DFT results

PET-OMAD-S (machine-learned potential) predicts that an isolated sheet of S$_6$SnTiZr has an enthalpy of mixing from the two-dimensional end members TiSn$_2$S$_6$ and TiZr$_2$S$_6$ of the same structure type of 13.18 meV atom⁻¹.